First-principles data

| Formula | Case | Theory | Remark | Arrhenius activation energy for reaction from the adsorbed state (250 °C) [eV] | log k (base 10, k in s⁻¹) for the surface reaction from the adsorbed state at 250 °C | log10 of the rate constant of the reverse reaction in s⁻¹ at 250 °C | kB T² d ln k_des/dT for the gaseous product at 250 °C [eV] | log10 of the first-order rate constant for desorption of the gaseous product in s⁻¹ at 250 °C | log10 of the probability of reaction per gas-surface collision at 250 °C |
|---|---|---|---|---|---|---|---|---|---|
| SiOCH, modeled as methylated amorphous SiO2 with 2.8 Si-CH3 and 1.4 OH per nm² | reaction O-H* + AlEt3 → O-AlEt2* + C2H6 (AlEt3 = triethylaluminium) at a full inhibitor layer of (dimethylamino)trimethylsilane (bound by SiMe3(NMe2) + H* → SiC3H9* + C2H7N; 0.7 per nm²), 1.45 nm² cell, gas at 10 Pa | transition-state theory on rev-vdW-DF2//r²SCAN+rVV10 | not checked against measurements; one patch of a glass that a learned potential made; the slab may have a lower form; with estimated vibrations | 1.22 | 1.3 | -8.0 | 0.20 | 12.9 | -12.3 |